DFT results

compound  case  method  remark  thermochemical reaction threshold ΔE(0 K) [eV]
the gas-phase dissociative ionization e⁻ + Cu(CO)3 → Cu(CO)2 + CO⁺ + 2 e⁻  -  r2SCAN-D4//ωB97X-D3(BJ)  not checked against measurements  15.07
the gas-phase dissociative ionization e⁻ + SiCl2(OiPr) → SiCl(OiPr)⁺ + Cl + 2 e⁻  -  ωB97M-V//ωB97X-D3(BJ)  not checked against measurements  11.49
dissociative electron capture by gaseous SOF2 to give SF2⁻ and atomic oxygen  -  ωB97M-V//ωB97X-D3(BJ)  not checked against measurements  4.06
the gas-phase ion-pair formation e⁻ + AlHBr → AlBr⁺ + H⁻ + e⁻  -  r2SCAN-D4//ωB97X-D3(BJ)  not checked against measurements  9.88
appearance of H⁺ from gaseous InH(NH2) under electron impact (co-products: In(NH2) + 2 e⁻)  -  PBE0-D3(BJ)//ωB97X-D3(BJ)  not checked against measurements  14.70
appearance of Br⁺ from gaseous GeF3Br under electron impact (co-products: GeF3 + 2 e⁻)  -  PBE0-D3(BJ)//ωB97X-D3(BJ)  not checked against measurements  15.11
gas-phase DEA reaction CH2FBr + e⁻ → CHFBr + H⁻  -  ωB97M-V//ωB97X-D3(BJ)  not checked against measurements  3.45
the gas-phase ion-pair formation e⁻ + SiH2(NSi2H6) → SiH2⁻ + NSi2H6⁺ (rearranged) + e⁻  -  B2GP-PLYP-D3(BJ)//ωB97X-D3(BJ)  not checked against measurements  8.53
gas-phase dissociative ionization e⁻ + ZnEt(iBu) → ZnEt + iBu⁺ (rearranged) + 2 e⁻  -  r2SCAN-D4//ωB97X-D3(BJ)  not checked against measurements  9.16
ion-pair dissociation of gaseous B(SH) into B⁺ and SH⁻ by electron impact  -  r2SCAN-D4//ωB97X-D3(BJ)  not checked against measurements  10.62
reaction PtBr3(g) + e⁻ → PtBr2⁺(g) + Br⁻(g) + e⁻  -  r2SCAN-D4//ωB97X-D3(BJ)  not checked against measurements; a ground state's spin is unsure  8.40
gas-phase DEA reaction RuOF3 + e⁻ → RuF3 + O⁻  -  B2GP-PLYP-D3(BJ)//ωB97X-D3(BJ)  not checked against measurements  2.89
the gas-phase dissociative electron attachment e⁻ + SiH3(NC4H8) → SiH2(NC4H8) + H⁻  ligand: pyrrolidino  ωB97M-V//ωB97X-D3(BJ)  not checked against measurements  3.03
gas-phase dissociative ionization e⁻ + GeMe2(NH2) → GeMe(NH2)⁺ + CH3 + 2 e⁻  -  r2SCAN-D4//ωB97X-D3(BJ)  not checked against measurements  9.50
the gas-phase dissociative ionization e⁻ + MoH2F4 → MoH2F3 + F⁺ + 2 e⁻  -  B2GP-PLYP-D3(BJ)//ωB97X-D3(BJ)  not checked against measurements  21.04
gas-phase dissociative electron attachment e⁻ + Hacnac → CH3NHC(CH)CH3 + CH3CO⁻  parent molecule: 4-methylamino-3-penten-2-one  r2SCAN-D4//ωB97X-D3(BJ)  not checked against measurements  4.21